Simulation summary

orthorhombic Ba3Hg10In [Immm]
functional: DFT-r2SCAN
reflectivity for light of wavelength 450 nm: 62 %
reflectivity for light of wavelength 550 nm: 62 %
reflectivity for light of wavelength 633 nm: 64 %
reflectivity for light of wavelength 650 nm: 65 %

monoclinic CrS6ScY2 [P2_1/c]
functional: DFT-HSE06
theoretical lowest direct bandgap: 2.13 eV

PdAgAuIn [F-43m]
functional: DFT-r2SCAN
DOS at the Fermi level (SOC included): 0.31 per eV per atom

orthorhombic Co5Sc6Zn [Immm]
functional: DFT-r2SCAN
minimum Sc–Co interatomic distance: 2.70 Å
minimum Sc–Zn interatomic distance: 2.82 Å

orthorhombic La2Ru5Si4 [Fmmm]
functional: DFT-r2SCAN
CIE L*: 75
a*: -3
CIE b*: 6
CIELAB chroma: 7

Cu3NiSe4 [I-42m]
functional: DFT-r2SCAN
⟨q_Bader⟩(Cu): 0.49 e
⟨q_Bader⟩(Ni): 0.53 e
⟨q_Bader⟩(Se): -0.50 e

monoclinic At3Y2 [C2/m]
functional: r2SCAN+rVV10
Y 4d PDOS per atom integrated over occupied states: 1.9
centroid of the occupied Y 4d PDOS (E_VBM = 0): -1.87 eV
At 6p PDOS per atom integrated over occupied states: 5.2
centroid of the occupied At 6p PDOS (E_VBM = 0): -3.59 eV

monoclinic C2NO2Ti6 [C2/m]
functional: DFT-r2SCAN
⟨q_Bader⟩(Ti): 1.51 e
⟨q_Bader⟩(C): -2.08 e
⟨q_Bader⟩(O): -1.49 e
⟨q_Bader⟩(N): -1.87 e

Ba5Rh2Ag [I4/mcm]
functional: DFT-r2SCAN
Ba 5d PDOS at E_F (states/eV/Ba atom): 0.81
Rh 4d PDOS at E_F (states/eV/Rh atom): 0.31
Ag 4d PDOS at E_F (states/eV/Ag atom): 0.021

C7H15BrN2O [P21]
functional: DFT-r2SCAN
band gap E_g neglecting spin-orbit coupling (r2SCAN): 5.33 eV

tetragonal Al6HfMo [P4/mmm]
functional: DFT-r2SCAN
unscreened Drude plasma energy: 2.62 eV
minimum unscreened plasma energy over polarizations: 2.42 eV
lowest plasmon frequency: 17.57 eV
solar absorptivity of the opaque material: 47 %
daylight transmission at 10 nm thickness: 20 %
hyperbolic spectral bandwidth Δ(ħω): 0.00 eV

monoclinic C12H12CuN10O2 [P2_1/c]
functional: r2SCAN+rVV10
Cu 3d PDOS per atom integrated over occupied states: 9.3
centroid of the occupied Cu 3d PDOS (E_VBM = 0): -2.18 eV
C 2p PDOS per atom integrated over occupied states: 2.6
centroid of the occupied C 2p PDOS (E_VBM = 0): -5.39 eV
O 2p PDOS per atom integrated over occupied states: 5.1
centroid of the occupied O 2p PDOS (E_VBM = 0): -4.05 eV

monoclinic C3W2Zr2 [C2/m]
functional: DFT-r2SCAN
intraband plasma frequency: 4.20 eV
root mean square (RMS) electron velocity on the Fermi surface: 4.83 ×10⁵ m/s
bulk resistivity × electron mean free path: 14.4 ×10⁻¹⁶ Ω m²
minimum unscreened plasma frequency: 3.83 eV
largest principal value of ω_p: 4.65 eV
ρλ product along the best axis: 12.2 ×10⁻¹⁶ Ω m²

Ru4O3F9 [P1]
functional: DFT-r2SCAN
hydrostatic pressure coefficient of the energy gap: -14.7 meV/GPa
theoretical ∂E_g/∂(ln V): 0.78 eV
theoretical slope of the minimum direct gap vs. ln(V/V_0): 0.50 eV
logarithmic volume derivative of the magnetic moment: 0.27
bulk modulus: 52.7 GPa

monoclinic Al3Ta5 [C2/m]
functional: DFT-r2SCAN
interband imaginary permittivity ε″ at 3 eV: 19
interband imaginary permittivity ε″ at 5 eV: 8.8

SrMgSn [P4/nmm]
functional: DFT-HSE06
theoretical SOC-corrected band gap: 0.00 eV

tetragonal FeO6SbTi [P4_2nm]
functional: r2SCAN+U
separation of the two highest valence bands in the VBM spin channel: 0.29 eV

Mg3Ir3Cu2B [P-62m]
functional: DFT-r2SCAN
remark: metallic, and in good metals electrons carry most of the heat
Pugh ratio (K/G): 2.18
longitudinal wave speed c_L: 4.95 km s⁻¹
transverse elastic wave velocity v_t: 2.64 km s⁻¹
v_m: 2.95 km s⁻¹
Debye temperature (Θ_D): 371 K
minimum lattice thermal conductivity: 1.0 W/m-K

ScMoSi [Pnma]
functional: DFT-r2SCAN
unscreened Drude plasma energy: 2.92 eV
minimum unscreened plasma energy over polarizations: 2.35 eV
lowest plasmon frequency: 18.39 eV
solar absorptivity of the opaque material: 47 %
daylight transmission at 10 nm thickness: 20 %
hyperbolic spectral bandwidth Δ(ħω): 0.00 eV

orthorhombic InPt5Sc6 [Cmmm]
functional: DFT-r2SCAN
Sc 3d PDOS at E_F (states/eV/Sc atom): 0.57
Pt 5d PDOS at E_F (states/eV/Pt atom): 0.23
In 5s PDOS at E_F (states/eV/In atom): 0.034
In 5p PDOS at E_F (states/eV/In atom): 0.50

tetragonal Ir6MnRe [P4/mmm]
functional: DFT-r2SCAN
total magnetic moment per atom: 0.00 μ_B/atom

trigonal H6IrLiTl2 [P-3m1]
functional: DFT-HSE06
theoretical lowest direct bandgap: 3.20 eV
theoretical SOC-corrected band gap: 2.46 eV
theoretical direct band gap with SOC: 3.11 eV

AgZnF6 [P-31c]
functional: DFT-HSE06
theoretical lowest direct bandgap: 1.67 eV

orthorhombic Ni2PZn [Pnma]
functional: DFT-r2SCAN
atomic volume: 11.9 Å^3/atom

FrReF8 [P4/nmm]
functional: DFT-r2SCAN
m*_DOS (electrons): 18 m_e
effective density of states at the conduction band edge at 300 K: 2e+21 per cm³
energy separation between the two lowest conduction bands: 0.00 eV
valence-band density-of-states effective mass: 46 m_e
effective density of states at the valence band edge at 300 K: 7.8e+21 per cm³
splitting of the top two valence bands: 0.00 eV

CaNi4Ge [Cmmm]
functional: DFT-r2SCAN
small-sphere absorption in water over the 400–700 nm range: 22 μm²/μm³
small-sphere absorption in water over the 700–1350 nm range: 4.7 μm²/μm³

tetragonal Cd2Cl7CsNa2 [I4/mmm]
functional: r2SCAN+rVV10
formation energy: -1.83 eV atom⁻¹

NaAcSe2 [I41/amd]
functional: r2SCAN+rVV10
formation energy: -2.00 eV atom⁻¹

telluronevskite (Bi3TeSe2) [P-3m1]
functional: r2SCAN+rVV10
intraband plasma frequency: 0.67 eV
root mean square (RMS) electron velocity on the Fermi surface: 3.45 ×10⁵ m/s
bulk resistivity × electron mean free path: 393 ×10⁻¹⁶ Ω m²
minimum unscreened plasma frequency: 0.23 eV
largest principal value of ω_p: 0.81 eV
ρλ product along the best axis: 275 ×10⁻¹⁶ Ω m²

monoclinic K2PbSe4Zn2 [C2/m]
functional: r2SCAN+rVV10
K 3p PDOS per atom integrated over occupied states: 6.0
centroid of the occupied K 3p PDOS (E_VBM = 0): -14.17 eV
Pb 6s PDOS per atom integrated over occupied states: 2.0
centroid of the occupied Pb 6s PDOS (E_VBM = 0): -7.13 eV
Pb 6p PDOS per atom integrated over occupied states: 1.7
Zn 3d PDOS per atom integrated over occupied states: 10

tetragonal AlAu4Ti3 [I4/mmm]
functional: DFT-r2SCAN
interband imaginary permittivity ε″ at 3 eV: 11
interband imaginary permittivity ε″ at 5 eV: 11

Ba3Zn2In4 [C2/m]
functional: DFT-r2SCAN
CIE L*: 80
a*: 1
CIE b*: 6
CIELAB chroma: 6